Computed values

When HfTi3N4 (Cmmm) (+2% biaxial strain in the (001) plane) is calculated with AM05, the density of states within about 0.2 eV of the Fermi level is 0.442 states/eV per atom. When moncheite (platinum ditelluride) (-2% (10-10) biaxial strain) is calculated with LDA, the density of states within about 0.2 eV of the Fermi level is 0.433 states/eV per atom. We ran PBEsol on monoclinic Ir1 Si4 Ti3 (Pm) (-0.5% (001) biaxial strain) and found that its density of states within about 0.2 eV of the Fermi level is 0.564 states/eV per atom, its energy relative to the unstrained cell is 0.611 meV/atom and its mean in-plane stress, positive in tension is -1.242 GPa. When orthorhombic H2 Sc1 Ta1 (Pmmm) (-1.5% (001) biaxial strain) is calculated with PBE, the density of states within about 0.2 eV of the Fermi level is 0.352 states/eV per atom and the mean Fermi velocity is 3.604 10⁵ m/s. When orthorhombic C1 Si1 Zr2 (Pmmn) (at a pressure of 4.5 GPa) is calculated with PBE, the density of states within about 0.2 eV of the Fermi level is 0.268 states/eV per atom. When cubic Ca1 O6 Ru2 Sr1 (Fm-3m) is calculated with PBEsol+U, the density of states within about 0.2 eV of the Fermi level is 0.502 states/eV per atom, the spin polarisation near the Fermi level is 9.45 % and the largest spin moment on one atom is 1.172 μB. We ran r2SCAN on InVC2 (P3m1) (+1% uniaxial strain along [0001]) (remark: doubtful) and found that its density of states within about 0.2 eV of the Fermi level is 0.311 states/eV per atom. When PtCdIn8 (C222) is calculated with PBEsol, the density of states within about 0.2 eV of the Fermi level is 0.441 states/eV per atom. We ran PBEsol on hexagonal Al1 P3 Sb2 (P-6m2) (lattice fixed to that of Sb₂GaP₃) and found that its density of states within about 0.2 eV of the Fermi level is 0.320 states/eV per atom. When orthorhombic Mg1 Sn3 (Cmmm) (lattice fixed to that of MgIn₃) is calculated with PBE (remark: doubtful: the k-mesh, or the interpolation on it, may be too coarse), the density of states within about 0.2 eV of the Fermi level is 0.517 states/eV per atom and the mean Fermi velocity is 8.913 10⁵ m/s. When Heusler Co2MnSi (Fm-3m) is calculated with LAK, the density of states within about 0.2 eV of the Fermi level is 0.295 states/eV per atom, the mean Fermi velocity is 5.703 10⁵ m/s, the spin polarisation near the Fermi level is 75.57 % and the largest spin moment on one atom is 3.260 μB. In experiments on it, the ordered moment is 3.57 μB (Heusler, for Mn). When Mn3FeGe4 (R3) is calculated with PBE, the density of states within about 0.2 eV of the Fermi level is 0.523 states/eV per atom, the spin polarisation near the Fermi level is -51.97 % and the largest spin moment on one atom is 2.045 μB. We ran RPBE on PdTe2 (P-3m1) (+2% biaxial strain in the (0001) plane) and found that its density of states within about 0.2 eV of the Fermi level is 0.507 states/eV per atom, its energy relative to the unstrained cell is 6.486 meV/atom and its mean in-plane stress, positive in tension is 1.913 GPa. When orthorhombic Ge2 Hf1 Ti1 (Pmma) (-1.2% [001] uniaxial strain) is calculated with PBEsol, the density of states within about 0.2 eV of the Fermi level is 0.492 states/eV per atom and the uniaxial stress, positive in tension is -1.156 GPa. We ran revTPSS on Ag3Pd3Sb2 (I-4m2) and found that its density of states within about 0.2 eV of the Fermi level is 0.478 states/eV per atom. We ran PBE on titanium mononitride (TiN) and found that its density of states within about 0.2 eV of the Fermi level is 0.426 states/eV per atom, its mean Fermi velocity is 7.008 10⁵ m/s, its shear modulus (Hill average) is 185.2 GPa, its Young's modulus (Hill average) is 454.6 GPa, its elastic constant C11 is 578.5 GPa and its elastic constant C12 is 127.8 GPa. Experimentally, TiN (Fm-3m) has a shear modulus of 173 GPa (Brillouin scattering), a Young's modulus of 440 GPa, a C11 of 625 GPa (cubic) and a C12 of 165 GPa (cubic). When tetragonal Nb1 O4 V1 (I-4m2) (-1.5% [001] uniaxial strain) is calculated with PBE, the density of states within about 0.2 eV of the Fermi level is 0.562 states/eV per atom, the spin polarisation near the Fermi level is 89.93 %, the largest spin moment on one atom is 1.700 μB, the energy relative to the unstrained cell is 1.240 meV/atom and the uniaxial stress, positive in tension is -1.421 GPa. We ran PBE on orthorhombic Cr1 N1 Si1 W1 (Pmm2) and found that its density of states within about 0.2 eV of the Fermi level is 0.546 states/eV per atom, its mean Fermi velocity is 2.655 10⁵ m/s, its spin polarisation near the Fermi level is -21.62 % and its largest spin moment on one atom is 0.297 μB. We ran PBE on HfWO4 (P4/mmm) (+2% biaxial strain in the (110) plane) and found that its density of states within about 0.2 eV of the Fermi level is 0.881 states/eV per atom, its energy relative to the unstrained cell is 14.96 meV/atom and its mean in-plane stress, positive in tension is 10.34 GPa. When monoclinic Au1 In1 Sn3 (Cc) (-0.5% (100) biaxial strain) is calculated with PBE, the density of states within about 0.2 eV of the Fermi level is 0.427 states/eV per atom and the mean in-plane stress, positive in tension is -0.392 GPa. When cubic Ba1 Gd1 (Pm-3m) (-1% (001) biaxial strain) is calculated with LDA (remark: doubtful), the density of states within about 0.2 eV of the Fermi level is 3.481 states/eV per atom and the spin polarisation near the Fermi level is -49.01 %. We ran PBE on orthorhombic Pt2 Si1 Sn1 (Pmn2₁) and found that its density of states within about 0.2 eV of the Fermi level is 0.283 states/eV per atom. We ran PBE on trigonal Al1 As2 Ga2 N1 (P3m1) (+1.5% biaxial (0001) strain at constant perpendicular cell length) and found that its density of states within about 0.2 eV of the Fermi level is 0.104 states/eV per atom, its energy relative to the unstrained cell is 3.944 meV/atom and its mean in-plane stress, positive in tension is 2.394 GPa. We ran PBEsol on cubic In2 Li1 Pd1 (Fm-3m) and found that its density of states within about 0.2 eV of the Fermi level is 0.259 states/eV per atom and its mean Fermi velocity is 10.48 10⁵ m/s. When LiPdGa2 (Fm-3m) (+2.4% biaxial strain in the (001) plane) is calculated with PBE, the density of states within about 0.2 eV of the Fermi level is 0.272 states/eV per atom, the mean Fermi velocity is 9.812 10⁵ m/s, the energy relative to the unstrained cell is 3.275 meV/atom and the mean in-plane stress, positive in tension is 1.280 GPa. We ran r2SCAN on cubic Co1 Mo1 Si1 (F-43m) and found that its density of states within about 0.2 eV of the Fermi level is 1.021 states/eV per atom, its mean Fermi velocity is 1.919 10⁵ m/s, its spin polarisation near the Fermi level is 86.72 % and its largest spin moment on one atom is 0.502 μB. We ran LDA on TiTaS4 (P-3m1) and found that its density of states within about 0.2 eV of the Fermi level is 0.355 states/eV per atom. When monoclinic Ge3 Si1 Sn4 (Cm) (+3% biaxial (001) strain at constant perpendicular cell length) is calculated with PW91, the density of states within about 0.2 eV of the Fermi level is 0.130 states/eV per atom, the energy relative to the unstrained cell is 17.19 meV/atom and the mean in-plane stress, positive in tension is 2.888 GPa. We ran PBEsol on monoclinic Al1 As1 Cr2 (P2₁) (+1.5% (100) biaxial strain) and found that its density of states within about 0.2 eV of the Fermi level is 0.874 states/eV per atom, its spin polarisation near the Fermi level is 15.17 %, its largest spin moment on one atom is 1.391 μB, its energy relative to the unstrained cell is 4.812 meV/atom and its mean in-plane stress, positive in tension is 4.000 GPa. When tetragonal Mo1 Pt1 (P4/mmm) is calculated with PBEsol, the density of states within about 0.2 eV of the Fermi level is 0.931 states/eV per atom and the mean Fermi velocity is 4.353 10⁵ m/s. When rhombohedral B2 N1 P1 (R-3m) is calculated with BLYP, the density of states within about 0.2 eV of the Fermi level is 0.295 states/eV per atom and the mean Fermi velocity is 8.753 10⁵ m/s. When NbSi2C3 (I-4m2) (-3% uniaxial strain along [001]) is calculated with PBEsol, the density of states within about 0.2 eV of the Fermi level is 0.398 states/eV per atom, the energy relative to the unstrained cell is 6.569 meV/atom and the uniaxial stress, positive in tension is -5.540 GPa.